TlPbI3 [R-3] by DFT-LDA (remark: doubtful: it includes the strain energy of another functional's geometry) -> formation energy -0.85 eV per atom
CrB2 [P63/mmc] by HSE06 hybrid DFT -> formation energy -0.08 eV per atom [measured: CrB2 (hexagonal, P6/mmm): formation enthalpy -129.8 kJ/mol, or -0.4484 eV/atom]
ZnCu₄Ge₂ [P4/mmm] by r2SCAN+SOC (remark: doubtful: it includes the strain energy of another functional's geometry) -> formation energy 0.09 eV per atom
HfGeO₄ [I4₁/amd] by r2SCAN meta-GGA -> formation energy -2.88 eV per atom